Simulation summary

1. gaseous PMe3, name: trimethylphosphine: ωB97X-D3(BJ) distance from central P to ligand C 1.839 Å, C–P–C interatomic angle 99 degrees
2. gaseous PMe3⁺, doublet, cation of: trimethylphosphine: ωB97X-D3(BJ) distance from central P to ligand C 1.788 Å, C–P–C interatomic angle 113 degrees
3. gaseous PMe2(OH): PBE0-D3(BJ) d_P-C (central atom-ligand bond) 1.829 Å, d_P-O (central atom-ligand bond) 1.664 Å, IAO charge on the central P 0.81 e, net atomic charge of the central phosphorus atom by Bader partitioning 1.81 e
4. gaseous P(tBu)Cl2⁺, doublet, cation of: (tert-butyl)dichlorophosphine: ωB97X-D3(BJ) distance from central P to ligand C 1.845 Å, distance from central P to ligand Cl 1.957 Å, ∠C–P–Cl 112 degrees, Cl–P–Cl interatomic angle 109 degrees
5. gaseous PEt⁺, doublet, cation of: ethylphosphorus: ωB97X-D3(BJ) distance from central P to ligand C 1.782 Å
6. gaseous PMe2(NEt2), name: (diethylamino)dimethylphosphine: ωB97X-D3(BJ) distance from central P to ligand C 1.837 Å, R_P–N 1.693 Å, C–P–C interatomic angle 98 degrees, smallest carbon–phosphorus–nitrogen angle 102 degrees, largest carbon–phosphorus–nitrogen bond angle 105 degrees
7. gaseous P(iPr)Cl2⁺, doublet, cation of: dichloro(isopropyl)phosphine: ωB97X-D3(BJ) distance from central P to ligand C 1.821 Å, distance from central P to ligand Cl 1.954 Å, ∠C–P–Cl 112 degrees, Cl–P–Cl interatomic angle 110 degrees